When O substituting for As at the Al core of a 90° Shockley partial in aluminium arsenide (space group F-43m) (Burgers vector 1/6⟨112⟩, line along ⟨110⟩, glide plane (111), core structure: glide set, with the double-period reconstruction, one defect per 16.1 Å of line) is calculated with HSE06 on r2SCAN geometries (remark: not checked against measurements), the most stable charge state (at the core, Fermi level at mid-gap) is 1 e, the most stable charge state (in the bulk, Fermi level at mid-gap) is 1 e, the transition level above the bulk valence band (+1/0, in the bulk) is 1.41 eV and the transition level above the bulk valence band (0/-1, in the bulk) is 1.45 eV.
We ran PBEsol on r2SCAN geometries on an interstitial La in p-OSG (SiCOH), CH3/Si = 2/3 (ε_F = E_g/2, referenced to the VBM) (remark: not checked against measurements; the glass is a bond-switching model; a higher charge may be more stable) and found that its most stable charge state is 1 e.
We ran HSE06 on r2SCAN geometries on an extra Ga atom in amorphous SiOₓ with x = 1.75 (ε_F = E_g/2, referenced to the VBM) (remark: not checked against measurements; the glass is a bond-switching model) and found that its most stable charge state is 1 e.
We ran HSE06 on r2SCAN geometries on an interstitial metal impurity, Ir, in hydrogenated amorphous Si with 10 at.% H (ε_F = E_g/2, referenced to the VBM) (remark: not checked against measurements; a learned potential made the glass; no lower charge was tried; an electronic state is unsure) and found that its most stable charge state is 0.00 e.
We ran DD-PBE0 on r2SCAN geometries on an added Rh atom in a-Al3O3N (ε_F = E_g/2, referenced to the VBM) (remark: not checked against measurements; a learned potential made the glass) and found that its most stable charge state is 1 e.
When nickel on the aluminum sublattice at a threading screw dislocation with b = [0001] in aluminium nitride (space group P6_3mc) ([0001] Burgers vector, [0001] line, energetically preferred core among those found, defect–defect distance along the line 10.0 Å) is calculated with HSE06 on r2SCAN geometries (remark: not checked against measurements), the most stable charge state (at the core, Fermi level at mid-gap) is -1 e, the most stable charge state (in the bulk, Fermi level at mid-gap) is -1 e, the transition level above the bulk valence band (+1/0, at the core) is 1.87 eV, the transition level above the bulk valence band (0/-1, at the core) is 2.79 eV, the transition level above the bulk valence band (+1/0, in the bulk) is 0.16 eV and the transition level above the bulk valence band (0/-1, in the bulk) is 2.21 eV.
When an extra Fe atom in organosilicate glass (SiCOH) with one methyl group to each Si (Fermi level at mid-gap) is calculated with HSE06 on r2SCAN geometries (remark: not checked against measurements; the glass is a bond-switching model; a higher charge may be more stable), the most stable charge state is 1 e.
When an extra Ir atom in amorphous Y2Si2O7 (Fermi level at mid-gap) is calculated with PBEsol on r2SCAN geometries (remark: not checked against measurements; a learned potential made the glass), the most stable charge state is 1 e.
When an extra Ni atom in organosilicate glass (SiCOH) with one methyl group to each Si (Fermi level at mid-gap) is calculated with r2SCAN+rVV10 on r2SCAN geometries (remark: not checked against measurements; the glass is a bond-switching model; a higher charge may be more stable), the most stable charge state is 1 e.
We ran r2SCAN on an added Ga atom in a-Y2O3 (ε_F = E_g/2, referenced to the VBM) (remark: not checked against measurements; a learned potential made the glass) and found that its most stable charge state is 3 e.
We ran HSE06 on r2SCAN geometries on a vacancy on the In sublattice at the In core of the perfect 60° dislocation in indium monophosphide (space group F-43m) (Burgers vector 1/2⟨110⟩, line along ⟨110⟩, glide plane (111), core structure: glide set, with a 5/7 ring and a single period, one defect per 16.7 Å of line) (remark: not checked against measurements; a neighbour fills the vacancy at the core or in the bulk) and found that its most stable charge state (at the core, Fermi level at mid-gap) is -1 e, its most stable charge state (in the bulk, Fermi level at mid-gap) is 1 e, its transition level above the bulk valence band (+3/+1, in the bulk) is 0.39 eV and its transition level above the bulk valence band (+1/-3, in the bulk) is 1.08 eV.
We ran r2SCAN on an added Ni atom in a-La2Si2O7 (ε_F = E_g/2, referenced to the VBM) (remark: not checked against measurements; a learned potential made the glass) and found that its most stable charge state is 1 e.
When an added Ta atom in a-SiO2 (ε_F = E_g/2, referenced to the VBM) is calculated with HSE06 on r2SCAN geometries (remark: not checked against measurements; a learned potential made the glass), the most stable charge state is 1 e.
We ran HSE06 on r2SCAN geometries on an added Mo atom in a-MgAl2O4 (ε_F = E_g/2, referenced to the VBM) (remark: not checked against measurements; a learned potential made the glass; a higher charge may be more stable) and found that its most stable charge state is 3 e.
When P-site Si impurity at the Lomer edge dislocation with Ga core in gallium monophosphide (space group F-43m) (Burgers vector 1/2⟨110⟩, line along ⟨110⟩, glide plane (001), core structure: 5/7 ring, one defect per 15.4 Å of line) is calculated with HSE06 on r2SCAN geometries (remark: not checked against measurements; the crystal between the cell's cores is strongly sheared), the most stable charge state (at the core, Fermi level at mid-gap) is -1 e, the most stable charge state (in the bulk, Fermi level at mid-gap) is -1 e and the transition level above the bulk valence band (0/-1, in the bulk) is 0.14 eV.